crystal  symmetry  case  experimental value  functional  result
HfO<sub>2</sub>  P4<sub>2</sub>/nmc, #137  biaxially strained by +3% in the (110) plane  unstrained HfO2 (tetragonal, P42/nmc): density = 10 g/cm³ (high-temperature form)  DFT-PBE  lattice constant a 3.621 Å; lattice constant c 5.389 Å; density 9.900 g/cm³; mean distance to the nearest neighbour 2.061 Å; shortest distance from O to its first shell of neighbours 2.061 Å; longest distance from O to its first shell of neighbours 2.061 Å
LaYO3  Cm  -  -  DFT-r2SCAN  volume 15 Å³ per atom
Al<sub>4</sub>AsSb<sub>3</sub>  Cmmm, #65  -  -  DFT (LDA)  volume 20 Å³ per atom
monoclinic TaNbMoSi₆  P2  -  -  DFT-r2SCAN  density of states within about 0.2 eV of the Fermi level 0.288 states/eV per atom
SnSi<sub>7</sub>C<sub>8</sub>  Cm, #8  -  -  MACE-MPA-0+D3(BJ) (machine-learned potential)  bulk modulus 211 GPa
Y<sub>2</sub>ScInN<sub>4</sub>  P2/m, #10  (010)-plane biaxial strain: -1.5%, cell clamped out of plane  -  DFT-PBEsol  lowest optical phonon at the zone centre (negative if imaginary) 116.4 cm⁻¹
InAlP<sub>2</sub>  R3m, #160  biaxially strained by -1% in the (0001) plane  -  DFT-PBE  lattice constant a 4.009 Å; lattice constant c 80.00 Å; density 3.646 g/cm³; mean distance to the nearest neighbour 2.436 Å; shortest distance from In to its first shell of neighbours 2.513 Å; longest distance from In to its first shell of neighbours 2.579 Å
Ge<sub>5</sub>S<sub>2</sub>Se<sub>3</sub>  R-3m, #166  -  -  DFT-PBE  energy of formation -0.2 eV per atom
ZrTi<sub>3</sub>Si<sub>3</sub>Ge  Pm, #6  -  -  PET-OMat-S (machine-learned potential)  volume 16 Å³ per atom
SnPbSeTe  P4/mmm, #123  +3% strain applied along the [001] axis  -  DFT-PBE  energy relative to the unstrained cell 8.768 meV/atom; uniaxial stress, positive in tension 2.778 GPa
Sn<sub>3</sub>Ge<sub>5</sub>  P3m1, #156  +1.5% strain applied along the [11-20] axis  -  GFN1-xTB (tight binding)  energy relative to the unstrained cell 0.534 meV/atom; uniaxial stress, positive in tension 0.506 GPa
Al<sub>2</sub>Ru  I4/mcm, #140  P = 9 GPa  -  PET-MAD-S 1.6 (machine-learned potential)  volume 16 Å³ per atom
R8 Si  -  biaxially strained by -2% in the (0001) plane  -  PET-MAD-S 1.6 (machine-learned potential)  lowest optical phonon at the zone centre (negative if imaginary) 131.9 cm⁻¹
NaFeN  P6<sub>3</sub>mc, #186  biaxially strained by +0.5% in the (10-10) plane  -  GW (G0W0@LDA)  calculated smallest direct gap 0.680 eV
FePtPdNi  R3m  +2% biaxial strain in the (10-10) plane, other dimensions held  -  PET-OMat-S (machine-learned potential)  energy relative to the unstrained cell 13.36 meV/atom; mean in-plane stress, positive in tension 7.444 GPa
NaCl-type CdTe  -  -  CdTe (sphalerite, F-43m): density = 5.8569 g/cm³ (298 K, X-ray density)  DFT-PBEsol  lattice constant a 5.985 Å; density 7.436 g/cm³; mean distance to the nearest neighbour 2.993 Å; shortest distance from Cd to its first shell of neighbours 2.993 Å; longest distance from Cd to its first shell of neighbours 2.993 Å